Task: estimate the HSE12 result for Co_Li in LiCaGaN2 (P21/c, #14) (12.5% Co-doped).
Answer: calculated maximum gap around the Fermi energy 2.252 eV, calculated energy of the lowest unoccupied state relative to the highest occupied state 2.252 eV, net μ_spin per cell 2 μ_B and maximum local spin moment 1.919 μ_B

Q: What does HSE06 give for Ni5AuCo2 (I4/mmm, #139)?
A: The calculated band gap is 0.00 eV.